Simulation summary

We ran PBEsol on YZrSn (No. 129) (lattice fixed to that of YZrBi) (remark: without LO-TO splitting) and found that its top zone-centre optical mode is 209 cm-1. When Mg2Pd3Ga (P-3m1) is calculated with PET-OMat-S (machine-learned potential) (remark: without LO-TO splitting), the top zone-centre optical mode is 281 cm-1.